Relaxed structures from a DFT study of these cases:
- a Ga vacancy with added 2 H near the interface of Al2O3 on GaN(0001)
- a Ga vacancy near the interface of Al2O3 on GaN(0001)

They can include metastable forms and reference structures, such as a clean host or a free molecule. Learned potentials proposed many of the starting structures, and made any amorphous part.

A periodic cell (Al52Ga74H6N75O79, charge +5), relaxed in r2SCAN:
286
Lattice="11.4785 0 0 -0.4415 11.47 0 -0.3313 -0.3754 23.6772" pbc="T T T"
N 7.874 5.506 0.048
N 0.816 10.105 0.038
N 8.757 2.464 0.103
N 2.541 4.027 0.088
N 10.967 4.805 0.149
N 6.557 0.181 0.245
N 0.353 1.724 0.167
N 4.764 6.277 0.184
N 6.982 8.562 0.167
N 3.936 9.368 0.209
N 1.702 7.076 0.263
N 10.057 7.846 0.285
N 9.165 10.91 0.251
Ga 5.188 1.499 0.665
Ga 2.175 2.215 0.68
Ga 7.372 3.748 0.664
Ga 2.585 10.65 0.699
Ga 10.967 11.377 0.729
Ga 8.317 0.743 0.842
Ga 10.482 3.029 0.765
Ga 4.329 4.485 0.751
Ga 1.238 5.262 0.808
Ga 9.583 6.024 0.805
Ga 6.57 6.763 0.78
Ga 3.496 7.584 0.828
Ga 0.351 8.366 0.807
Ga 5.695 9.839 0.84
Ga 8.703 9.106 0.871
N 11.381 -0.028 2.687
N 5.214 1.476 2.669
N 2.124 2.24 2.665
N 10.503 3.007 2.728
N 7.407 3.752 2.679
N 4.318 4.523 2.726
N 2.59 10.677 2.669
N 8.302 0.711 2.788
N 1.229 5.299 2.761
N 9.614 6.048 2.768
N 6.532 6.818 2.754
N 3.432 7.597 2.783
N 0.358 8.376 2.766
N 8.734 9.121 2.817
N 5.658 9.881 2.792
Ga 0.815 10.2 3.18
Ga 3.458 0.992 3.298
Ga 0.364 1.747 3.316
Ga 5.652 3.25 3.323
Ga 2.558 4.015 3.341
Ga 7.837 5.523 3.349
Ga 6.524 0.212 3.367
Ga 8.731 2.507 3.36
Ga 10.94 4.782 3.379
Ga 4.763 6.308 3.362
Ga 1.663 7.081 3.381
Ga 10.065 7.833 3.372
Ga 6.967 8.595 3.412
Ga 3.875 9.39 3.355
Ga 9.193 10.91 3.374
N 0.864 10.287 5.149
H 0.875 9.275 5.184
N 6.534 0.206 5.348
N 3.449 1.014 5.293
N 0.366 1.722 5.31
N 8.74 2.481 5.341
N 5.638 3.26 5.304
N 2.547 4.015 5.322
N 7.801 5.527 5.319
N 4.729 6.345 5.337
N 10.005 7.794 5.348
N 10.93 4.768 5.361
N 1.634 7.062 5.36
N 6.959 8.627 5.382
N 3.832 9.407 5.364
N 9.225 10.892 5.379
Ga -0.05 -0.053 5.884
Ga 5.21 1.491 5.93
Ga 2.116 2.251 5.948
Ga 7.395 3.746 5.943
Ga 4.318 4.543 5.917
Ga 2.565 10.741 5.873
Ga 8.31 0.694 5.966
Ga 10.504 2.975 5.955
Ga 1.227 5.237 5.989
Ga 9.536 5.988 5.967
Ga 6.507 6.828 5.954
Ga 3.398 7.608 5.971
Ga 8.736 9.111 5.995
Ga 5.619 9.901 5.966
Ga 0.17 7.89 6.24
N 5.156 1.45 7.907
N 2.1 2.257 7.947
N 10.516 2.936 7.944
N 7.397 3.736 7.907
N 4.305 4.559 7.875
N 9.56 6.021 7.934
N 6.516 6.856 7.916
N 3.362 7.631 7.94
N 5.525 9.921 7.942
N 2.138 10.718 7.899
N -0.152 11.282 7.906
N 8.36 0.644 7.952
N 1.198 5.285 7.982
N 0.267 8.246 8.032
N 8.757 9.12 7.969
Ga 8.722 2.464 8.541
Ga 5.615 3.274 8.498
Ga 2.571 4.061 8.548
Ga 4.74 6.352 8.493
Ga 6.936 8.658 8.526
N 0.914 10.666 8.46
Ga 6.519 0.215 8.559
Ga 3.425 1.081 8.635
Ga 10.882 4.777 8.574
Ga 7.801 5.538 8.557
Ga 1.627 7.1 8.642
Ga 3.762 9.385 8.59
Ga 9.251 10.848 8.641
Ga 0.388 1.799 8.668
Ga 10.022 7.786 8.658
H 0.722 10.202 10.04
N 5.584 3.287 10.425
N 4.738 6.379 10.421
N 6.461 0.281 10.511
N 8.705 2.483 10.482
N 2.577 4.039 10.509
N 7.771 5.557 10.524
N 6.978 8.726 10.467
N 3.773 9.441 10.532
N 3.349 0.966 10.574
N 0.325 1.708 10.637
N 10.843 4.79 10.556
N 1.655 7.099 10.639
N 10.023 7.775 10.62
N 9.269 10.919 10.594
Ga 7.344 3.75 11.049
Ga 1.19 5.252 11.029
Ga 4.356 4.608 11.078
Ga 6.482 6.904 11.051
Ga 3.459 7.618 11.144
Ga 5.626 9.959 11.081
O 0.72 10.117 11.077
Ga 8.238 0.721 11.168
Ga 5.148 1.571 11.183
Ga 2.103 2.311 11.23
Ga 10.413 3.011 11.151
Ga 8.754 9.141 11.171
Ga 9.471 6.009 11.312
Ga 0.237 8.099 11.423
Ga 2.641 10.721 11.357
Ga 11.235 0.104 11.553
H 8.344 0.567 12.692
O 1.008 5.107 12.845
O 6.572 7.409 12.806
O 7.243 3.362 12.857
O 4.709 4.765 12.927
O 3.877 7.555 12.927
O 5.358 10.027 12.908
O 4.766 1.896 12.957
O 1.762 2.544 13.029
O 9.133 8.962 13.003
O 10.319 2.985 13.078
O 9.007 6.128 13.173
O 2.569 10.888 13.241
O 0.213 7.903 13.316
O -0.04 0.035 13.498
Al 8.107 7.646 13.661
Al 5.544 3.298 13.763
Al 0.388 3.687 13.8
Al 8.622 2.895 13.892
Al 4.016 6.079 13.924
Al 5.323 8.355 13.855
Al 4.249 10.859 14.013
Al 0.82 6.374 14.059
Al 1.147 11.139 14.333
Al 10.463 8.965 14.371
Al 2.734 2.5 14.516
O 8.559 1.274 14.704
O -0.361 5.206 14.828
O 2.44 6.178 14.764
Al 10.115 0.422 14.939
O 6.986 8.544 14.86
O 4.093 3.549 15.026
Al 9.283 5.692 14.981
O 4.33 9.426 15.036
O 5.1 6.831 15.054
O 5.207 0.613 15.16
O 6.634 2.928 15.202
O 8.958 3.958 15.194
O 9.644 7.561 15.194
O 1.304 3.283 15.327
O 0.582 9.729 15.25
O 9.396 10.202 15.261
O 2.203 0.962 15.382
Al 6.923 1.142 15.578
O 7.52 5.87 15.693
Al 7.913 9.581 15.984
Al 6.498 7.25 16.17
O 10.816 1.359 16.266
Al 7.463 4.129 16.338
O 6.997 10.978 16.399
Al 2.437 6.504 16.517
Al 0.99 2.019 16.646
Al -0.153 5.025 16.639
Al 4.09 9.154 16.734
Al 4.651 0.89 16.846
Al 4.342 3.963 16.758
O 0.736 6.489 16.783
O 2.564 8.252 16.77
Al 0.966 9.12 16.931
O 9.721 5.758 17.014
O 7.946 8.224 17.118
Al 9.598 7.548 17.183
O 6.275 1.468 17.295
O 3.801 2.364 17.35
O 5.94 4.462 17.389
O 3.232 5.215 17.403
O 5.315 8.001 17.361
O 10.767 8.881 17.429
O -0.002 3.466 17.465
O 4.019 10.748 17.54
Al 9.868 2.339 17.692
O 8.607 3.619 17.716
Al 7.284 0.272 18.012
O 8.842 0.949 18.243
O 1.579 1.418 18.232
O 1.589 9.851 18.469
Al 9.088 5.119 18.692
O 9.751 7.266 19.035
Al 3.311 2.332 19.108
Al 5.093 7.652 19.094
Al 5.903 4.619 19.233
Al 10.301 9.268 19.154
O 6.004 10.809 19.25
Al 1.577 -0.048 19.255
O 2.13 3.708 19.347
O 8.709 10.092 19.348
O -0.58 10.984 19.303
O 10.595 2.145 19.366
Al 0.321 3.432 19.425
O 10.763 4.942 19.402
Al 2.933 5.334 19.394
O 4.659 5.988 19.415
O 1.691 6.656 19.406
O 3.781 8.813 19.418
Al 4.184 10.641 19.456
Al 9.914 0.478 19.598
O 3.478 0.581 19.631
O 4.822 3.262 19.692
O 7.577 5.126 19.672
Al 1.978 8.448 19.674
Al -0.174 6.658 19.825
O 6.527 8.064 19.94
Al 7.156 9.646 19.878
O 0.168 8.502 20.107
O 1.628 -0.295 21.143
O 9.298 0.638 21.312
O 6.756 2.099 21.318
O 0.526 3.587 21.322
O 3.045 5.151 21.311
O 4.041 10.609 21.362
O 3.384 2.297 21.505
O 5.827 4.783 21.515
O 2.085 8.642 21.49
Al 5.265 2.947 21.564
O 8.994 3.856 21.579
O 10.8 6.3 21.553
O 7.258 9.741 21.64
Al 3.204 0.456 21.681
Al 7.628 5.123 21.655
O 8.038 6.904 21.721
O 4.855 7.633 21.744
O 10.045 9.265 21.726
Al 0.504 9.579 21.764
Al 8.366 2.135 21.887
Al 2.233 3.658 21.88
Al 6.653 8.055 21.904
Al 10.625 4.517 21.954
Al 4.491 5.895 21.997
Al 3.703 8.989 22.039
Al 9.644 7.524 22.128
Al 8.777 10.491 22.101
H 0.007 1.361 22.821
H 6.261 -0.239 22.901
H 1.382 6.722 22.919
N 3.121 0.539 23.642
N 5.273 2.879 23.64

A periodic cell (Al52Ga74H6N75O79, charge +5), relaxed in r2SCAN:
286
Lattice="11.4785 0 0 -0.4415 11.47 0 -0.3313 -0.3754 23.6772" pbc="T T T"
N 7.878 5.506 0.045
N 0.82 10.105 0.033
N 8.761 2.464 0.1
N 2.548 4.027 0.079
N 10.971 4.805 0.142
N 6.564 0.179 0.239
N 0.357 1.724 0.156
N 4.77 6.276 0.183
N 6.987 8.56 0.165
N 3.941 9.366 0.204
N 9.168 10.908 0.248
N 1.708 7.074 0.255
N 10.06 7.845 0.283
Ga 5.196 1.498 0.655
Ga 2.18 2.216 0.669
Ga 7.377 3.747 0.66
Ga 4.334 4.483 0.746
Ga 2.591 10.649 0.69
Ga 10.972 11.378 0.719
Ga 8.323 0.743 0.838
Ga 10.488 3.029 0.758
Ga 1.243 5.26 0.8
Ga 9.588 6.022 0.8
Ga 6.576 6.761 0.777
Ga 3.501 7.582 0.823
Ga 0.356 8.362 0.798
Ga 5.7 9.838 0.833
Ga 8.708 9.104 0.868
N 11.389 -0.028 2.675
N 5.226 1.476 2.659
N 2.132 2.241 2.651
N 10.512 3.006 2.721
N 7.416 3.751 2.675
N 4.327 4.52 2.721
N 2.601 10.677 2.658
N 8.312 0.711 2.784
N 1.237 5.294 2.753
N 9.623 6.045 2.763
N 6.542 6.816 2.751
N 3.442 7.593 2.777
N 0.367 8.371 2.754
N 8.744 9.12 2.813
N 5.67 9.879 2.789
Ga 0.823 10.196 3.163
Ga 3.468 0.996 3.281
Ga 0.374 1.747 3.307
Ga 5.662 3.249 3.319
Ga 2.567 4.012 3.335
Ga 7.848 5.521 3.346
Ga 3.885 9.388 3.343
Ga 6.534 0.213 3.36
Ga 8.742 2.507 3.355
Ga 10.949 4.779 3.374
Ga 4.774 6.304 3.355
Ga 1.671 7.076 3.369
Ga 10.075 7.83 3.365
Ga 6.979 8.593 3.406
Ga 9.206 10.909 3.367
N 0.874 10.286 5.119
H 0.883 9.277 5.182
N 6.548 0.207 5.345
N 3.465 1.025 5.269
N 0.382 1.724 5.298
N 8.754 2.48 5.337
N 5.651 3.259 5.302
N 2.561 4.013 5.316
N 7.815 5.525 5.318
N 4.745 6.341 5.331
N 1.646 7.052 5.344
N 10.018 7.789 5.339
N 10.94 4.765 5.357
N 6.978 8.623 5.381
N 3.847 9.403 5.356
N 9.242 10.891 5.37
Ga 2.574 10.751 5.832
Ga -0.028 -0.052 5.875
Ga 5.218 1.491 5.923
Ga 2.128 2.249 5.946
Ga 7.409 3.744 5.941
Ga 4.329 4.54 5.915
Ga 6.521 6.824 5.949
Ga 5.636 9.898 5.942
Ga 8.331 0.692 5.956
Ga 10.52 2.971 5.952
Ga 1.238 5.231 5.983
Ga 9.55 5.986 5.967
Ga 3.405 7.597 5.953
Ga 8.76 9.11 5.989
Ga 0.185 7.879 6.229
N 2.177 10.745 7.822
N 8.384 0.64 7.943
N 5.165 1.446 7.905
N 2.115 2.255 7.946
N 10.533 2.925 7.943
N 7.409 3.734 7.908
N 4.316 4.558 7.877
N 9.573 6.018 7.936
N 6.53 6.856 7.917
N 3.371 7.623 7.923
N 5.552 9.917 7.938
N -0.108 11.279 7.878
N 1.208 5.271 7.975
N 0.291 8.236 8.012
N 8.785 9.119 7.966
N 0.973 10.709 8.441
Ga 6.542 0.218 8.521
Ga 8.739 2.461 8.533
Ga 5.626 3.27 8.494
Ga 2.579 4.053 8.548
Ga 4.75 6.355 8.483
Ga 6.966 8.654 8.502
Ga 3.775 9.409 8.478
Ga 3.429 1.066 8.639
Ga 10.89 4.767 8.573
Ga 7.817 5.536 8.558
Ga 1.627 7.079 8.634
Ga 9.293 10.847 8.637
Ga 0.407 1.785 8.68
Ga 10.06 7.784 8.661
H 2.336 9.143 10.058
N 5.59 3.278 10.425
N 4.747 6.382 10.42
N 3.283 9.372 10.401
N 6.481 0.294 10.471
N 8.714 2.489 10.479
N 2.573 4.05 10.513
N 7.78 5.558 10.527
N 7.021 8.708 10.456
N 3.347 0.974 10.587
N 0.334 1.692 10.65
N 10.834 4.773 10.554
N 1.618 7.081 10.646
N 10.062 7.766 10.623
N 9.278 10.926 10.59
Ga 1.165 5.253 11.035
Ga 7.349 3.751 11.055
Ga 4.357 4.597 11.071
Ga 6.49 6.89 11.061
Ga 8.291 0.744 11.156
Ga 5.148 1.555 11.169
Ga 2.097 2.327 11.239
Ga 10.429 2.993 11.154
Ga 3.423 7.547 11.158
Ga 8.834 9.132 11.16
Ga 5.948 10.05 11.18
Ga 9.49 6.015 11.317
Ga 2.445 10.789 11.424
Ga 0.262 8.203 11.466
O 0.66 10.105 11.469
Ga 11.299 0.03 11.553
H 8.242 0.503 12.677
O 6.565 7.448 12.799
O 5.254 10.007 12.829
O 7.25 3.366 12.861
O 4.709 4.727 12.926
O 1.004 5.095 12.852
O 3.869 7.53 12.921
O 4.887 1.783 12.966
O 9.133 8.977 13.003
O 1.779 2.551 13.052
O 10.307 2.998 13.076
O 8.984 6.136 13.169
O 2.564 10.984 13.302
O 0.188 7.868 13.358
O -0.081 0.13 13.571
Al 8.107 7.664 13.668
Al 5.551 3.254 13.764
Al 0.367 3.689 13.801
Al 8.623 2.9 13.898
Al 4.019 6.049 13.923
Al 5.292 8.349 13.856
Al 4.24 10.939 13.992
Al 0.816 6.361 14.072
Al 10.467 8.961 14.383
Al 1.103 11.176 14.351
Al 2.679 2.516 14.578
O 8.548 1.274 14.697
O -0.384 5.204 14.82
O 2.448 6.152 14.759
O 6.969 8.565 14.856
Al 10.113 0.431 14.952
O 4.083 3.521 15.026
Al 9.27 5.697 14.977
O 5.092 6.837 15.043
O 4.343 9.469 15.001
O 5.213 0.625 15.197
O 6.628 2.933 15.215
O 8.947 3.964 15.201
O 9.608 7.568 15.193
O 0.571 9.739 15.252
O 9.389 10.203 15.272
O 2.149 0.985 15.437
O 1.256 3.307 15.352
Al 6.927 1.153 15.602
O 7.509 5.877 15.696
Al 7.906 9.59 15.991
Al 6.493 7.26 16.167
O 10.779 1.368 16.306
Al 7.457 4.138 16.345
O 6.999 10.989 16.416
Al 2.441 6.506 16.506
Al -0.154 5.019 16.626
Al 0.958 2.018 16.676
O 0.738 6.488 16.747
O 2.566 8.261 16.741
Al 4.089 9.171 16.701
Al 4.34 3.958 16.762
Al 4.655 0.898 16.874
Al 0.964 9.121 16.922
O 9.723 5.761 17.012
O 7.931 8.227 17.12
Al 9.584 7.548 17.181
O 6.276 1.48 17.321
O 5.301 8.012 17.347
O 3.794 2.367 17.365
O 5.934 4.466 17.391
O 3.231 5.217 17.396
O 10.766 8.87 17.427
O -0.012 3.476 17.487
O 4.019 10.745 17.541
Al 9.85 2.346 17.714
O 8.598 3.631 17.724
Al 7.279 0.276 18.032
O 8.827 0.96 18.273
O 1.565 1.436 18.265
O 1.585 9.85 18.462
Al 9.088 5.133 18.697
O 9.742 7.258 19.034
Al 3.306 2.337 19.128
Al 5.087 7.656 19.081
Al 10.3 9.271 19.148
Al 5.902 4.625 19.235
Al 1.575 -0.049 19.257
O 8.708 10.088 19.344
O 5.999 10.801 19.256
O -0.582 10.984 19.298
O 10.587 2.149 19.383
Al 0.32 3.432 19.428
O 2.13 3.72 19.352
O 10.757 4.942 19.419
Al 2.931 5.342 19.391
O 4.656 5.992 19.408
O 1.684 6.66 19.391
O 3.775 8.809 19.423
Al 4.181 10.633 19.456
Al 9.915 0.479 19.606
O 3.48 0.576 19.626
O 4.826 3.265 19.695
O 7.575 5.133 19.674
Al 1.973 8.448 19.67
Al -0.179 6.659 19.825
O 6.522 8.058 19.931
Al 7.157 9.637 19.873
O 0.163 8.502 20.102
O 1.628 -0.299 21.14
O 9.3 0.633 21.318
O 6.759 2.096 21.314
O 0.528 3.586 21.324
O 3.044 5.16 21.309
O 4.039 10.605 21.361
O 3.379 2.296 21.488
O 5.828 4.785 21.512
O 2.081 8.637 21.487
Al 5.271 2.948 21.56
O 8.994 3.857 21.577
O 10.805 6.306 21.555
O 7.259 9.735 21.635
Al 3.205 0.453 21.676
Al 7.63 5.124 21.652
O 8.04 6.905 21.718
O 4.857 7.632 21.744
O 10.046 9.265 21.725
Al 0.503 9.576 21.762
Al 8.37 2.135 21.884
Al 2.234 3.663 21.872
Al 10.626 4.52 21.945
Al 6.653 8.052 21.901
Al 4.493 5.896 21.996
Al 3.702 8.985 22.033
Al 9.644 7.525 22.127
Al 8.776 10.487 22.1
H 0.009 1.363 22.811
H 6.27 -0.242 22.895
H 1.39 6.719 22.911
N 3.127 0.539 23.634
N 5.277 2.879 23.632

A periodic cell (Al52Ga74H6N75O79, charge +5), relaxed in r2SCAN:
286
Lattice="11.4785 0 0 -0.4415 11.47 0 -0.3313 -0.3754 23.6772" pbc="T T T"
N 7.87 5.493 0.04
N 0.808 10.088 0.035
N 8.754 2.45 0.103
N 2.543 4.012 0.076
N 10.962 4.789 0.133
N 6.555 0.168 0.24
N 0.349 1.697 0.18
N 4.762 6.261 0.184
N 6.973 8.55 0.162
N 3.917 9.357 0.211
N 1.698 7.06 0.253
N 10.045 7.833 0.288
N 9.167 10.897 0.267
Ga 5.181 1.482 0.661
Ga 2.169 2.203 0.679
Ga 7.371 3.736 0.661
Ga 4.326 4.466 0.746
Ga 2.558 10.632 0.724
Ga 8.315 0.731 0.845
Ga 10.484 3.014 0.761
Ga 1.233 5.244 0.793
Ga 9.582 6.007 0.799
Ga 6.572 6.748 0.774
Ga 3.49 7.567 0.824
Ga 0.345 8.35 0.804
Ga 5.685 9.826 0.828
Ga 10.975 11.346 0.767
Ga 8.695 9.092 0.876
N 5.204 1.455 2.666
N 2.123 2.225 2.66
N 10.507 2.986 2.723
N 7.405 3.738 2.678
N 4.319 4.499 2.719
N 1.231 5.269 2.742
N 6.543 6.802 2.749
N 0.349 8.329 2.742
N 2.549 10.646 2.699
N 10.96 11.396 2.724
N 8.302 0.701 2.788
N 9.617 6.025 2.76
N 3.442 7.576 2.777
N 8.729 9.109 2.816
N 5.659 9.869 2.783
Ga 3.443 0.967 3.297
Ga 0.367 1.72 3.317
Ga 5.653 3.228 3.32
Ga 2.557 3.996 3.34
Ga 4.778 6.281 3.335
Ga 3.874 9.383 3.331
Ga 0.792 10.108 3.314
Ga 6.524 0.201 3.359
Ga 8.736 2.497 3.356
Ga 10.945 4.762 3.373
Ga 7.85 5.508 3.353
Ga 1.659 7.051 3.352
Ga 10.06 7.813 3.374
Ga 6.968 8.583 3.405
Ga 9.196 10.897 3.377
N 6.537 0.203 5.346
N 3.426 0.982 5.286
N 0.369 1.723 5.306
N 8.749 2.484 5.338
N 5.646 3.243 5.307
N 2.546 4.02 5.324
N 7.85 5.534 5.329
N 4.759 6.319 5.32
N 1.636 7.056 5.318
N 10.058 7.824 5.341
N 3.84 9.404 5.338
N 0.774 10.09 5.262
N 10.944 4.765 5.354
N 6.967 8.62 5.387
N 9.227 10.9 5.372
Ga 3.386 7.583 5.798
Ga 2.48 10.687 5.819
Ga -0.019 -0.069 5.866
Ga 8.326 0.695 5.947
Ga 5.189 1.468 5.917
Ga 2.114 2.249 5.942
Ga 10.518 2.979 5.948
Ga 7.413 3.752 5.935
Ga 4.32 4.524 5.9
Ga 6.538 6.812 5.934
Ga 5.62 9.899 5.93
Ga 1.221 5.287 5.964
Ga 9.615 6.046 5.958
Ga 0.335 8.339 5.981
Ga 8.766 9.11 5.966
H 4.499 7.943 7.62
N 3.523 7.694 7.849
N 2.16 10.765 7.85
N 8.389 0.644 7.934
N 5.154 1.426 7.904
N 2.101 2.279 7.946
N 10.541 2.939 7.945
N 7.412 3.743 7.908
N 4.315 4.512 7.875
N 9.613 6.048 7.935
N 6.53 6.846 7.918
N 0.362 8.336 7.911
N 5.524 9.907 7.944
N -0.142 11.28 7.913
N 1.23 5.312 7.97
N 8.793 9.123 7.955
Ga 6.555 0.212 8.499
Ga 8.745 2.465 8.519
Ga 5.64 3.229 8.492
Ga 7.858 5.543 8.549
Ga 4.826 6.207 8.549
Ga 6.981 8.655 8.5
Ga 3.691 9.585 8.516
N 0.909 10.596 8.456
Ga 3.394 1.067 8.62
Ga 2.567 4.055 8.554
Ga 10.903 4.773 8.573
Ga 1.544 7.094 8.626
Ga 10.123 7.826 8.598
Ga 9.318 10.856 8.614
Ga 0.402 1.761 8.664
H 2.293 9.142 10.097
N 6.503 0.283 10.442
N 5.594 3.255 10.43
N 4.766 6.358 10.444
N 7.049 8.699 10.447
N 3.248 9.385 10.407
N 8.716 2.492 10.463
N 2.575 4.057 10.522
N 7.792 5.553 10.522
N 3.344 0.981 10.588
N 0.336 1.688 10.646
N 10.854 4.777 10.556
N 1.636 7.095 10.613
N 10.109 7.771 10.593
N 9.287 10.93 10.575
Ga 8.306 0.745 11.14
Ga 5.165 1.516 11.146
Ga 10.43 2.991 11.131
Ga 7.355 3.745 11.057
Ga 4.362 4.564 11.087
Ga 1.179 5.269 11.067
Ga 6.521 6.893 11.074
Ga 3.442 7.558 11.135
Ga 8.872 9.131 11.133
Ga 2.087 2.33 11.237
Ga 5.996 10.051 11.175
Ga 9.507 6.026 11.303
Ga 2.432 10.808 11.447
Ga 0.277 8.195 11.513
O 0.658 10.106 11.505
Ga 11.292 0.034 11.559
H 8.253 0.509 12.663
O 6.586 7.491 12.796
O 5.273 10.05 12.807
O 7.239 3.317 12.856
O 4.755 4.672 12.931
O 1.02 5.146 12.875
O 3.931 7.554 12.88
O 4.992 1.611 12.979
O 10.29 2.979 13.048
O 9.175 8.995 12.984
O 1.766 2.578 13.057
O 8.955 6.15 13.143
O 2.563 11.041 13.312
O 0.222 7.858 13.398
O -0.088 0.152 13.577
Al 8.133 7.701 13.663
Al 5.554 3.167 13.775
Al 0.331 3.721 13.752
Al 5.307 8.421 13.846
Al 8.621 2.875 13.885
Al 4.121 6.067 13.864
Al 4.283 11.078 13.935
Al 0.843 6.361 14.221
Al 10.489 8.962 14.383
Al 1.099 11.209 14.352
Al 2.606 2.567 14.613
O 8.54 1.261 14.704
O 11.01 5.139 14.718
O 2.577 6.109 14.68
Al 9.249 5.683 14.945
O 6.992 8.606 14.85
Al 10.113 0.438 14.962
O 4.076 3.455 15.022
O 5.13 6.886 15.022
O 4.353 9.547 14.963
O 6.612 2.922 15.238
O 8.899 3.956 15.182
O 9.591 7.567 15.165
O 5.221 0.648 15.254
O 0.582 9.771 15.254
O 9.411 10.205 15.286
O 2.083 1.037 15.45
O 1.193 3.378 15.367
Al 6.935 1.158 15.646
O 7.523 5.889 15.738
Al 7.923 9.609 16.003
Al 6.512 7.291 16.16
O 10.752 1.389 16.324
O 0.782 6.477 16.311
Al 7.446 4.14 16.351
Al 2.526 6.514 16.405
Al -0.105 4.95 16.493
O 7.015 10.999 16.451
Al 0.93 2.021 16.702
O 2.586 8.262 16.715
Al 4.105 9.203 16.657
Al 4.331 3.939 16.755
Al 4.665 0.907 16.918
Al 0.99 9.137 16.899
O 9.819 5.744 16.976
Al 9.588 7.516 17.142
O 7.949 8.233 17.114
O 5.305 8.037 17.33
O 6.283 1.487 17.369
O 3.784 2.366 17.392
O 5.916 4.459 17.387
O 3.206 5.211 17.359
O 10.808 8.797 17.417
O -0.004 3.492 17.507
O 4.018 10.743 17.553
Al 9.833 2.365 17.74
O 8.601 3.662 17.722
Al 7.279 0.275 18.072
O 8.818 0.977 18.307
O 1.552 1.436 18.279
O 1.579 9.846 18.453
Al 9.106 5.178 18.692
O 9.707 7.185 19.001
Al 5.074 7.657 19.062
Al 10.305 9.277 19.111
Al 3.311 2.337 19.162
Al 5.899 4.624 19.233
Al 1.577 -0.052 19.258
O 2.132 3.724 19.349
O 1.639 6.653 19.304
O 8.707 10.066 19.312
O 5.994 10.782 19.277
O -0.585 10.98 19.269
O 10.593 2.148 19.392
Al 0.322 3.432 19.437
Al 2.912 5.349 19.368
O 4.637 5.989 19.377
O 3.754 8.793 19.424
O 10.745 4.923 19.463
Al 4.173 10.614 19.466
Al 9.923 0.481 19.614
O 3.472 0.561 19.627
O 4.834 3.258 19.707
O 7.571 5.133 19.668
Al 1.95 8.438 19.653
Al -0.209 6.646 19.832
O 6.504 8.047 19.929
Al 7.164 9.616 19.872
O 0.132 8.483 20.081
O 1.613 -0.315 21.136
O 9.304 0.618 21.323
O 6.757 2.078 21.316
O 0.529 3.576 21.328
O 3.024 5.173 21.296
O 4.016 10.587 21.367
O 3.362 2.285 21.472
O 5.818 4.784 21.508
O 2.054 8.611 21.472
Al 5.275 2.939 21.563
O 8.982 3.845 21.577
Al 7.623 5.117 21.643
O 10.796 6.308 21.564
O 7.273 9.717 21.632
Al 3.187 0.438 21.688
O 8.031 6.899 21.714
O 4.841 7.624 21.748
O 10.044 9.258 21.731
Al 0.486 9.564 21.771
Al 8.367 2.125 21.889
Al 2.23 3.662 21.871
Al 10.616 4.511 21.932
Al 6.64 8.042 21.902
Al 4.479 5.889 21.998
Al 3.673 8.968 22.038
Al 9.631 7.52 22.138
Al 8.779 10.479 22.12
H -0.002 1.315 22.835
H 6.261 -0.246 22.895
H 1.38 6.708 22.909
N 3.111 0.52 23.645
N 5.269 2.862 23.63
